| formula | space group | case | theory | result |
|---|---|---|---|---|
| MoCr4(121) slab | I4/m, no. 87 | - | RPBE | RPBE adsorption energy of O -1.63 eV; RPBE adsorption energy of C 1.18 eV; RPBE adsorption energy difference E_ads(C) − E_ads(O) 2.81 eV |
| TlHPO3 | P2_1/c, no. 14 | - | DFT-HSE06 | computed minimum direct band gap 4.51 eV; calculated density 4.83 g cm⁻³; ΔE vs. competing phases 43 meV atom⁻¹ |
| BaPt2SnSb(100) slab | P2_1/m, no. 11 | - | DFT-r2SCAN | E_surf 0.71 J/m² |
| Cs4TlBi3 | Pmm2, no. 25 | - | DFT-r2SCAN | net spin moment 0.00 Bohr magnetons per atom |
| Rh3Cu5 | R-3m, no. 166 | - | DFT-r2SCAN | shear modulus G 72 GPa; elastic modulus 192 GPa |
| NbP2(20-1) slab | C2/m, no. 12 | - | DFT-r2SCAN | work function 5.08 eV |
| BaSn2Br6 | P2_1/c, no. 14 | - | HSE06+D3 | atomic volume 31.1 A^3/atom |
| Ti6Ga2O(110) slab | Fm-3m, no. 225 | - | DFT-r2SCAN | E_surf 2.19 J/m² |
| Sc17Ir6WO36 | P1 | - | DFT-r2SCAN | calculated density 6.32 g cm⁻³; ΔE vs. competing phases 160 meV atom⁻¹; cohesive energy per atom 6.60 eV/atom |
| LaPdGa6 | P4/mmm, no. 123 | - | r2SCAN+rVV10 | shear modulus G 31 GPa; elastic modulus 84 GPa |
| Ta3MnFe8 | P3m1 | (0001) surface | DFT-r2SCAN | E_surf 2.61 J/m² |
| ZnInGaO4 | C2/m, no. 12 | - | DFT-r2SCAN | atomic volume 11.7 A^3/atom |